DFT results

ZnCdMg₂O₄ (Pm), Cd-site Ag (AgCd) (site 1 of 2), 1 in 4 by DD-PBE0 => calculated energy gap between occupied and unoccupied states 1.802 eV, net spin magnetic moment per cell 1 μ_B, largest local spin magnetic moment μ_spin 0.396 μ_B
C40 CrSi₂ (P6₂22), Cr-site Y (YCr), 11.1% Y by DFT-r2SCAN => calculated energy gap between occupied and unoccupied states 0.000 eV
nevskite (BiSe) (P-3m1), Si substituting for Bi (site 2 of 3), 16.7% Si by DFT-HSE06 => calculated energy gap between occupied and unoccupied states 0.000 eV
wolframite TaInO₄, In-site Ni (NiIn), 1 in 4 by optB88-vdW => calculated energy gap between occupied and unoccupied states 0.000 eV
Hg₄Cd₃MgTe₈ (Pm), Hg-site Pb (PbHg) (site 1 of 4), 1 in 8 by DFT-PBEsol => calculated energy gap between occupied and unoccupied states 0.000 eV
B₄P₃As (P3m1), neutral P on the B site (PB) (site 1 of 4), 32-atom cell by DFT-HSE06 => calculated energy gap between occupied and unoccupied states 0.000 eV
ilmenite SnCdO₃, Cd-site Er (ErCd), 1 in 8 by DFT-HSE06 => calculated energy gap between occupied and unoccupied states 0.000 eV
Al₆N₂P₃As (Cm), Al-site Pb (PbAl) (site 6 of 6), 1 in 18 by DFT-PBEsol => calculated energy gap between occupied and unoccupied states 0.000 eV
Sn₄GeS₄Se (Cm), Sn-site In (InSn) (site 1 of 4), 1 in 12 by DFT-r2SCAN (remark: doubtful: the moment doesn't fit the electron count, so bands are partly filled on this k-mesh) => calculated energy gap between occupied and unoccupied states 0.000 eV
HgMgS₂ (I4̄2d), S-site As (AsS), 1 in 16 by HSE12 => calculated energy gap between occupied and unoccupied states 0.000 eV
SnGa₄Sb₂Te (I4̄2m), Te-site P (PTe), 1 in 4 by SG4 => calculated energy gap between occupied and unoccupied states 0.000 eV
AuAsO₃ (C2/m) by r2SCAN+SOC => calculated energy gap between occupied and unoccupied states 0.000 eV